Simulation summary

crystal, symmetry, system, functional, remark, result, experimental value
TiCoNiSi2, I-4m2, "(100) surface, 5.4 Å film", LDA, -, density of states within about 0.2 eV of the Fermi level 1.167 states/eV per atom, -
Sn4Se3S5, Cm, -, PET-OMat-S+D3(BJ) (machine-learned potential), -, bulk modulus 35 GPa, -
Pt2SSe3, P3m1, "Br replacing Se (site 1 of 3), 1 in 12", PBE+D3(BJ), -, substitution energy 0.53 eV, -
K2TaNbO6, Pmm2, "Hf replacing Ta, 1 in 4", PBE, -, lattice constant a 4.037 Å; lattice constant b 8.069 Å; lattice constant c 4.105 Å; mean distance from the doped site to its 6 nearest neighbours 2.092 Å; change in volume per atom 1.129 %, -
Co2B, I4/mcm, -, PBEsol, -, lattice constant a 4.915 Å; lattice constant c 4.192 Å; density 8.441 g/cm³; mean distance to the nearest neighbour 2.105 Å; shortest distance between two atoms 2.096 Å, "a = 5.01, c = 4.21 Å (CuAl2 type (C16)), density = 8.05 g/cm³ (tetragonal)"
CrO3, Ama2, "F replacing O (site 3 of 3), 1 in 24", r²SCAN+rVV10, -, lattice constant a 5.680 Å; lattice constant b 8.257 Å; lattice constant c 4.687 Å; mean distance from the doped site to its 2 nearest neighbours 1.868 Å; change in volume per atom 0.056 %, -
YAlN2, P3m1, "C substituting for N (site 6 of 6), 5.56% C", PBE, -, net spin moment of the cell 1 μB; largest spin moment on one atom 0.420 μB, -
NaMnFeAs2, Cmme, -, r²SCAN, -, calculated band gap 0.00 eV, -
Mg2SnS3, P-3m1, "Br replacing S (next to 3 Mg and 3 Sn), 1 in 27", PBEsol, "doubtful: the moment doesn't fit the electron count, so bands are partly filled on this k-mesh", net spin moment of the cell 0.557 μB; largest spin moment on one atom 0.038 μB, -
InAlGa2O6, R3, -, r²SCAN, doubtful, hole mass (harmonic mean over directions) 1.628 m_e, -
CdPdO2, Pmna, -, PBEsol, -, bulk modulus 140 GPa, -
ZrTi2NbN4, R3m, "(11-20) surface, 7.7 Å film", PBEsol, -, density of states within about 0.2 eV of the Fermi level 0.507 states/eV per atom, -